An O atom (neighbours Ga at 1.85 Å (which has 3 O), In at 2.05 Å (5 O), In at 2.14 Å (5 O); 5.68 Å from the defect) at an O vacancy holding one H (charge 0; as H on metal; the missing O was bonded to 1 Ga and 3 Zn; nearest metals Ga at 1.6 Å, Zn at 1.8 Å, Zn at 2.2 Å, Zn at 3.7 Å and Zn at 3.8 Å) in amorphous InGaZnO4 with a low mass density of 4.75 g cm⁻³ was studied in LAK on r2SCAN geometries (remark: not checked against measurements; a learned potential made the glass; this form is never the stable one in HSE06), where its contact hyperfine parameter for O-17 equals -62.2 MHz, its smallest-magnitude principal value of the ¹⁷O hyperfine tensor equals -53.3 MHz, its ¹⁷O hyperfine tensor eigenvalue of second-largest magnitude equals -53.3 MHz and its largest-magnitude principal value of the ¹⁷O hyperfine tensor equals -79.8 MHz.